Crystal	Symmetry	System	Theory	Remark	Result	experiment
WTiO4	Pmma	(100) surface, 5.9 Å film	PBEsol	-	mean distance to the nearest neighbour 1.860 Å; distance between the film's outermost nuclei 5.171 Å; shortest distance between two atoms 1.753 Å	-
In2AlGaAsSb3	Amm2	Cd dopant on a Ga site (Cd_Ga), substitution level 1/4	PBEsol	-	substitution energy 0.34 eV	-
RuCoNiCu	I-4m2	(100) surface, 3.6 Å thick	PBE	-	electron affinity 4.74 eV	-
NbO (niobium(II) oxide)	Pm-3m	B dopant on an O site (B_O), substitution level 1/12	PBE	-	density of states within about 0.4 eV of the Fermi level 0.334 states/eV per atom	-
Cd2SeTe	P3m1	(11-20) surface, 8.9 Å thick	PBEsol	-	surface energy 0.24 J/m2	-
ZrGeSi4O12	C222	-	WC	doubtful: it includes the strain energy of another functional's geometry	energy of mixing from ZrSi2O6 and GeSi2O6 in the C222 structure 8.552 meV/atom	-
WAsBr	Pm	2D sheet, N = 2 layers	rev-vdW-DF2	-	density of states within about 0.2 eV of the Fermi level 0.455 states/eV per atom	-
WMo2ReS8	Pmm2	Bi substituting for Mo (site 2 of 2), 1 in 4	PBE+D3(BJ)	-	density of states within about 0.4 eV of the Fermi level 0.413 states/eV per atom	-
delafossite PdCoO2	R-3m	-	PBE	-	density of states within about 0.4 eV of the Fermi level 0.340 states/eV per atom	-
galena (lead sulphide)	Fm-3m	(001) surface, 15.0 Å thick	SCAN	-	electron affinity 3.55 eV	PbS (Fm-3m): electron affinity = 4.6 eV (300 K)
SnPtS4	P2/m	-	PBE+D3(BJ)	-	calculated band gap 0.65 eV	-
tetragonal WSi2	I4/mmm	Mo substituting for W, under -0.5% of biaxial strain in the (001) plane, 1 in 9	PBEsol	-	density of states within about 0.4 eV of the Fermi level 0.130 states/eV per atom	-
rocksalt barium sulphide	Fm-3m	(110) surface, 9.1 Å thick	PBE	-	surface energy 0.62 J/m2	-
α-lithium metaaluminate	-	(11-20) surface, 8.5 Å thick	PBEsol	-	electron affinity 2.40 eV	-
CdSnSb2	R3m	Ga dopant on a Sn site (Ga_Sn), substitution level 1/7	r2SCAN	doubtful: it includes the strain energy of another functional's geometry	substitution energy -0.26 eV	-
Hf2Pt2Se3STe4	-	sheet	PBE	doubtful: the cells may differ in a second way, such as a distortion that only some of them made, so their differences needn't come from the stated change	energy of mixing from HfPtS2Te2 and HfPtSe2Te2 as such sheets -1.673 meV/atom	-
Mo3IrO8	P2/m	-	r2SCAN	doubtful: two programs disagree under PBEsol	net magnetic moment 0.42 μB/atom	-
zincblende gallium(III) antimonide	-	neutral Ga on the Sb site (Ga_Sb), 32-atom supercell, Ga-rich conditions	LDA	doubtful: it includes the strain energy of another functional's geometry	formation energy 1.21 eV	-
VWCN	R3m	(11-20) surface, 7.6 Å thick	r2SCAN	doubtful: it includes the strain energy of another functional's geometry	surface energy 2.35 J/m2	-
hcp copper	P6_3/mmc	substitutional Zn dopant (Zn_Cu), biaxial ε∥ = -1.2% on (0001), 2.78% Zn	PBE	-	density of states within about 0.4 eV of the Fermi level 0.303 states/eV per atom	-
Zn4TeSe2O	P-42m	-	MACE-MPA-0 (machine-learned potential)	-	shear modulus (Hill average) 19.26 GPa; Young's modulus (Hill average) 52.31 GPa; highest zone-centre vibration of the computed cell 363.9 cm⁻¹; energy of mixing from Zn4TeSe3 and Zn4TeO3 in the P-43m structure 44.47 meV/atom; Poisson's ratio (Hill average) 0.358; longitudinal speed of sound in a polycrystal 3.976 km/s	-
Ni2PAs	P-6m2	(11-20) surface, 5.2 Å thick	PBEsol	-	mean distance to the nearest neighbour 2.232 Å; distance between the film's outermost nuclei 3.586 Å; shortest distance between two atoms 2.178 Å	-
Mg2Cd2SeS3	Cm	-	PET-OMAD-S (machine-learned potential)	-	volume 24.5 Å³/atom	-
Ge8SSe7	Pm	Br dopant on a Se site (Br_Se) (site 5 of 5), doped with 14.3% bromine	r2SCAN+rVV10	-	calculated widest gap near the Fermi level 0.504 eV; calculated gap between filled and empty levels 0.000 eV	-